GGA-PBEsol gives Ge3N2O3 (Cmc21) an electron effective mass m* of 0.21 m₀. DFT-LDA predicts that metatelluric acid (P212121) has an electron effective mass m* of 0.58 m₀.